Computed values

r2SCAN+rVV10 run on amorphous HfO2 surface bearing 6.7 OH groups per nm², reaction [C6H13S]* + Hf(NMe2)4 → NMe2* + [C6H13S]Hf(NMe2)3 (Hf(NMe2)4 = tetrakis(dimethylamido)hafnium) at a full inhibitor layer of hexanethiol (bound by HexSH + OH* → C6H13S* + H2O; 4.2 per nm²), in-plane cell area 1.19 nm² (remark: not checked against measurements; from a constrained structure, not a true saddle; one patch of a glass that a learned potential made; the constraint may raise the top; the products lie above the transition state) finished: apparent activation energy relative to the separated reactants = 1.25 eV
r2SCAN+rVV10 run on MeOH adsorbed on α-cristobalite SiO2(101) with 4.9 single silanols per nm², associative (non-dissociative) adsorption at 0.61 nm⁻² finished: E_def,surf = 0.25 eV, adsorbate contribution to the deformation energy = 0.01 eV, interaction energy between the deformed adsorbate and the deformed surface = -1.08 eV, nonlocal dispersion contribution to the adsorption energy = -0.11 eV, adsorption-induced change in zero-point energy = 0.07 eV, largest harmonic wavenumber of the adsorbed species = 3486 cm-1
DFT (PBEsol) run on Σ31 (7-32)[11-2] symmetric tilt grain boundary in bcc Mo (remark: the same calculation in r2SCAN missed its lab check) finished: grain boundary formation energy = 2.022 J/m^2
r2SCAN molecular dynamics run on clean Si(100)-p(2×2) buckled-dimer surface after addition of 1.7 F atoms per nm², recoil ejection of SiF from the surface, SiF with 3 Si-Si bonds to the surface given 8.285 eV of translational energy straight out along the normal, its Si starting 1.51 Å under the highest atom, single run in a 1.18 nm² cell at 0 K finished: mag. moment on the SiF (atomic spheres, 9.08 fs) = 0.00 μ_B, mag. moment on the SiF (atomic spheres, 19.01 fs) = 0.00 μ_B, mag. moment on the SiF (atomic spheres, 30.87 fs) = 0.19 μ_B, mag. moment on the SiF (atomic spheres, 45.36 fs) = 0.15 μ_B, mag. moment on the SiF (atomic spheres, 61.03 fs) = 0.11 μ_B, mag. moment on the SiF (atomic spheres, 80.77 fs) = 0.18 μ_B
HSE06 on r2SCAN geometries run on InGaZnO4 in a low-density amorphous state at 5.24 g/cm³, O atom (bonded to 2 In and 2 Zn; 2.89 Å from the defect) at interstitial H (charge -1; as H on metal; nearest metals Zn at 1.8 Å, In at 1.9 Å, Zn at 2.7 Å, Ga at 2.7 Å and In at 2.8 Å) (remark: such values missed their lab check; a learned potential made the glass; usually not the lowest form at this charge; includes a lasting rearrangement of the glass) finished: ¹⁷O QCC (C_Q) = 2.39 MHz
r2SCAN+rVV10//rev-vdW-DF2 run on N(CH3)2 on Ru(0001) (remark: the same calculation in rev-vdW-DF2 missed its lab check) finished: formation energy referenced to gas-phase CH4, NH3 and H2 = 0.95 eV
B3LYP-D4/C-PCM run on the aqueous oxidation of the Si-Ge bond of SiH(GeH3)(OH)-GeH3 (a cluster model of SiGe) by H2O2, 3 further explicit waters, etchant at 1 mol/L, multistep oxidation (remark: this method missed its lab check; ωB97M-V's barriers for Ge and SiGe are far above those from measured etch rates) finished: ΔG(lower → upper point) at T = 25 °C using the barrier-determining pair from ωB97M-V = 81.9 kJ/mol